Calculated properties

At the RPBE//rev-vdW-DF2 level, ZrAl3 (103) [I4/mmm, no. 139] (outer planes as cut: Al/Zr/Al/Zr at depths of 0.0/0.4/0.8/1.3 Å, axes: 4.0 × 4.0 × 17.3 Å) (remark: not checked against measurements) shows a surface energy γ (at mid-range chemical potentials) of 1.91 J m⁻².

According to r²SCAN+rVV10, a substrate-free ZrO2 film 5 cation layers thick, cut parallel to the (111) plane of the cubic Fm-3m crystal (symmetry-restricted, without adsorbates) (remark: not checked against measurements; keeps its phase only while its symmetry is held) has a surface energy γ (mean of both faces) of 1.27 J m⁻², a ΔE_tot w.r.t. the bulk P21/c phase of 493.2 meV per cation, an energy relative to the most stable structure found for this film of 36 meV per cation and a magnitude of the vacuum potential step across the slab of 0.00 eV.

At the r²SCAN+rVV10 on rescaled PBEsol geometries level, Ru (30-32) [P63/mmc, no. 194] (vicinal, unreconstructed, terrace plane: (10-11), terrace termination: short d_12, edge termination: lowest PBEsol energy, min. CN: 8 (Ru)) (remark: not checked against measurements) shows a surface energy γ of 3.61 J m⁻².

Experimentally, Al (Fm-3m) has a mean surface energy of 0.98 J/m². At the RPBE on rescaled PBEsol geometries level, Al (553) [Fm-3m, no. 225] (unreconstructed (111) vicinal) (remark: not checked against measurements) shows a surface energy γ of 0.84 J m⁻².

At the r²SCAN+rVV10 level, a free-standing (011) film of 8 cation layers cut from polar orthorhombic (Pca21) Hf0.5Zr0.5O2 (polar axis c, Hf and Zr in alternate planes, with 1 H2O taken up on each face and 1 × (H⁺ taken off on the positive face and H⁺ added on the negative face) per 37 Å² cell) (remark: not checked against measurements) shows a surface energy γ (mean of both faces, relative to the crystal and free H2O at 0 K) of 1.02 J m⁻², a formation energy relative to monoclinic P21/c bulk and gas-phase H2O at 0 K of 338.5 meV per cation and a parent-crystal ΔE vs. bulk monoclinic (P21/c) of 38.7 meV per cation.

At the r²SCAN on r²SCAN+rVV10 geometries level, a freestanding HfO2 membrane with (011) faces and 8 cation layers, derived from the polar oIII polymorph (Pca2_1) (c as the polar axis, uptake of 2 H2O per surface plus transfer of 1 H⁺ from the positive to the negative surface, cell area 37 Å²) (remark: not checked against measurements) shows a surface energy γ (mean of both faces, relative to the crystal and free H2O at 0 K) of 0.28 J m⁻², a formation energy relative to monoclinic P21/c bulk and gas-phase H2O at 0 K of 143.4 meV per cation and a parent-crystal ΔE vs. bulk monoclinic (P21/c) of 61.7 meV per cation.

According to rev-vdW-DF2, ZrSi2 (131) [Cmcm, no. 63] (outer planes as cut: Si/Zr/Si2/ZrSi at depths of 0.0/0.1/0.2/0.4 Å, axes: 3.7 × 14.8 × 3.7 Å) (remark: not checked against measurements) has a surface energy γ of 1.75 J m⁻².

At the RPBE//rev-vdW-DF2 level, MoSi2 (112) [I4/mmm, no. 139] (outer planes as cut: Si/Mo/Si/Si at depths of 0.0/0.6/1.3/2.0 Å, axes: 3.2 × 3.2 × 7.9 Å) (remark: not checked against measurements) shows a surface energy γ of 2.24 J m⁻².

At the one-shot HSE06 on r²SCAN+rVV10 orbitals and geometries level, an unsupported ultrathin film of rutile-phase GeO2 (P42/mnm) consisting of 4 cation planes parallel to (110) (2×1 supercell, 4 H2O adsorbed on each surface per 36 Å² cell) (remark: the same calculation in r2SCAN+rVV10 missed its lab check) shows a surface energy γ (mean of both faces, relative to the crystal and free H2O at 0 K) of -0.57 J m⁻² and an adsorption energy per H2O relative to the bare film (negative if favorable) of -0.891 eV.

In experiments on Cu (Fm-3m), the mean surface energy is 1.78 J/m². According to LDA on rescaled PBEsol geometries, Cu (331) [Fm-3m, no. 225] (unreconstructed (111) vicinal) (remark: not checked against measurements) has a surface energy γ of 2.04 J m⁻².

At the PBEsol on r²SCAN+rVV10 geometries level, an unsupported ultrathin film of rutile-phase TiO2 (P42/mnm) consisting of 6 cation planes parallel to (101) (2×1 supercell, 1 H2O adsorbed on each surface per 50 Å² cell) (remark: the same calculation in r2SCAN+rVV10 missed its lab check) shows a surface energy γ (mean of both faces, relative to the crystal and free H2O at 0 K) of 0.68 J m⁻² and an adsorption energy per H2O relative to the bare film (negative if favorable) of -1.409 eV.

At the HSE06 on r²SCAN+rVV10 geometries level, a free-standing (01-11) film of 2 cation layers cut from hexagonal (P-3m1) La2O3 (Miller indices referred to a 3.9 × 3.9 × 6.1 Å cell, clean surface) (remark: not checked against measurements) shows a surface energy γ (mean of both faces) of 0.65 J m⁻², an energy relative to the bulk hexagonal (P-3m1) phase of 551.2 meV per cation and a magnitude of the vacuum potential step across the slab of 0.00 eV.

At the rev-vdW-DF2 level, Mo5Si3 (110) [I4/mcm, no. 140] (outer planes as cut: Mo2Si2/Mo2/Si/Mo2 at depths of 0.0/1.4/2.3/2.4 Å, axes: 9.7 × 9.7 × 4.9 Å) (remark: not checked against measurements) shows a surface energy γ (at mid-range chemical potentials) of 2.65 J m⁻², a surface energy γ (Si-poor limit) of 2.67 J m⁻² and a surface energy γ (Si-rich limit) of 2.64 J m⁻².

According to HSE06 on r²SCAN+rVV10 geometries, an unsupported MgO(100) film (NaCl structure, Fm-3m, 5 cation layers) (nothing adsorbed on either face) (remark: not checked against measurements) has a surface energy γ (mean of both faces) of 0.98 J m⁻², an energy relative to the bulk rock salt (Fm-3m) phase of 213.6 meV per cation and a magnitude of the vacuum potential step across the slab of 0.00 eV.

According to rev-vdW-DF2, CoSi (110) [P213, no. 198] (outer planes as cut: CoSi/Co/Co/CoSi at depths of 0.0/0.7/0.9/1.6 Å) (remark: not checked against measurements) has a surface energy γ (at mid-range chemical potentials) of 2.85 J m⁻², a surface energy γ (Si-poor limit) of 2.61 J m⁻² and a surface energy γ (Si-rich limit) of 3.10 J m⁻².